Cu2 Ge1 Mn1 S4 (I-42m, No. 121) | r²SCAN and HSE06 | static dielectric constant 9
As1 In3 P2 (Cc, No. 9), calculated at 300 K | r²SCAN+rVV10 | median free path (heat carriers) 790 nm | median speed (heat carriers) 2.4 km/s | median lifetime (heat carriers) 320 ps
LiC5H3O4N2·H2O (P1, No. 1) | r²SCAN+rVV10 | mean phonon frequency (Li) 442 cm-1 | mean phonon frequency (C) 941 cm-1 | mean phonon frequency (O) 477 cm-1 | mean phonon frequency (N) 777 cm-1 | mean phonon frequency (H) 1701 cm-1
Ca1 Mg5 P4 (P-3m1, No. 164), calculated at 600 K | r2SCAN | median free path (heat carriers) 5.8 nm | median speed (heat carriers) 3.9 km/s | median lifetime (heat carriers) 1.4 ps
Gd2S3-type Sc2O3 (Pnma, No. 62) | r2SCAN | electron Frohlich coupling 2.04 | electron polaron binding 158 meV | electron polaron mass 1.3 m_e | mean longitudinal polar phonon 75 meV
Ge6 Mg3 Sb8 (P4_332, No. 212), Sb(3d) photoemission peak, reference: antimony, in space group 166 | r2SCAN | binding energy from the valence band top 527.31 eV | binding energy shift -0.89 eV | initial state part of the shift -1.30 eV | screening part of the shift 0.41 eV
Ca1 N1 O2 Ta1 (Pmc2_1, No. 26), mobile holes (h⁺) | HSE06 + spin-orbit coupling | Seebeck coefficient at 300 K (doping 1e+18 per cm³) 660 μV/K | Seebeck coefficient at 300 K (doping 1e+19 per cm³) 462 μV/K | Seebeck coefficient at 300 K (doping 1e+20 per cm³) 264 μV/K | Seebeck coefficient at 300 K (doping 1e+21 per cm³) 62 μV/K
In1 O6 Y3 (Cmc2_1, No. 36), electrons in the conduction band | r²SCAN + spin-orbit coupling | Seebeck coefficient at 600 K (doping 1e+18 per cm³) -494 μV/K | Seebeck coefficient at 600 K (doping 1e+19 per cm³) -299 μV/K | Seebeck coefficient at 600 K (doping 1e+20 per cm³) -126 μV/K